Simulation summary

According to B2GP-PLYP-D3(BJ)//ωB97X-D3(BJ), electron-impact cracking of Co(SiH₃)(CO)₂ gas to Co(SiH₃)(CO)⁺ + CO + 2e⁻ (remark: not checked against measurements; a ground state's spin is unsure) has a thermochemical onset at 0 K of 8.65 eV. At the transition-state theory on optB88-vdW//r²SCAN+rVV10 level, bis(ethylcyclopentadienyl)ruthenium adsorbed on a full inhibitor layer of bis(dimethylamino)dimethylsilane (bound by SiMe2(NMe2)2 → SiC4H12N* + C2H6N*; 1.3 per nm²), less one molecule per cell, on clean W(110) surface (cell footprint 1.48 nm²) (remark: not checked against measurements; with estimated vibrations) shows an Arrhenius E_a for molecular desorption at 250 °C of 3.01 eV, a log10 of the molecular desorption rate constant in s⁻¹ at 150 °C of -17.2, a log10 of the molecular desorption rate constant in s⁻¹ at 250 °C of -10.3 and a log10 of the molecular desorption rate constant in s⁻¹ at 350 °C of -5.7. According to rev-vdW-DF2, the band of the antisymmetric deformation of CH3 bonded to Si (2 modes per cell) at the reacting site after the step O-H* + SiMe2(NMe2)2 → O-SiMe(NMe2)2* + CH4 on alpha-cristobalite SiO₂ (101) surface carrying 4.9 × 10¹⁴ single silanols/cm² (cell covering 1.6 square nanometres) (remark: such values missed their lab check in r2SCAN+rVV10; the product may have lower forms) has an intensity-weighted centroid of the harmonic frequencies of 1404 cm⁻¹. According to B2GP-PLYP-D3(BJ)//ωB97X-D3(BJ), the gas-phase dissociation Pt(MeCp) → Pt + MeCp (remark: not checked against measurements; a ground state's spin is unsure) has an energy required to break the bond at T = 0 K of 2.79 eV. According to r2SCAN, interstitial O in amorphous In-Ga-Zn oxide (In:Ga:Zn = 2:1:1) (at a site where it rests at charge 0 as a peroxide ion, with O bonded to In at 2.25 Å, In at 2.30 Å, In at 2.63 Å, and O bonded to In at 2.18 Å, In at 2.29 Å, In at 2.30 Å, Fermi level at the conduction band minimum, against ½O2) (remark: a learned potential made the glass; not checked against measurements, and a related check on crystals missed; one site in one model; includes a lasting rearrangement of the glass) has a defect formation energy E^f[X^q] for q = 0 of 0.79 eV and a defect formation energy E^f[X^q] for q = -2 of -0.89 eV. At the HSE06//r²SCAN+rVV10 level, an initially bare amorphous HfO₂ slab with 10.0 O/nm² removed and 2 F added in place of each (simulation cell with a 1.20 nm² cross-section parallel to the surface) (remark: a rebuilt layer, which a real surface needn't reach; one patch of a glass that a learned potential made; the slab may be too thin) shows a shift of the vacuum level from the unmodified surface, relative to the potential deep in the slab of 1.99 eV. At the rev-vdW-DF2 level, SiBr adsorbed on Mo/Si-terminated tetragonal MoSi2(110) (remark: some starts fell apart, so it may be short-lived) shows a q_ads (Bader) of -0.26 e, a ΔΦ upon adsorption (1 adsorbate per 1.25 nm²) of 0.27 eV and a highest-frequency harmonic mode of the adsorbate of 306 cm⁻¹. According to transition-state theory on ωB97M-V//r²SCAN+rVV10, the reaction OH* + PhCOOH → C7H5O2* + H2O (PhCOOH = benzoic acid) on non-crystalline Al₂O₃ with 7.2 surface OH groups per square nanometer (surface cell area 1.11 nm², p = 10 Pa) (remark: r2SCAN+rVV10 missed its lab check on sticking probabilities; a lower path may exist; an unconfirmed saddle; includes a surface proton's move; one patch of a glass that a learned potential made; other bonds change too; the slab has a lower form; with estimated vibrations) has a log10 of the net rate per site in s⁻¹ at 150 °C, ignoring competing reactions of 4.4, a log10 of the net rate per site in s⁻¹ at 250 °C, ignoring competing reactions of 4.3, a log10 of the net rate per site in s⁻¹ at 350 °C, ignoring competing reactions of 4.3 and a log10 of the net rate per site in s⁻¹ at 450 °C, ignoring competing reactions of 4.2.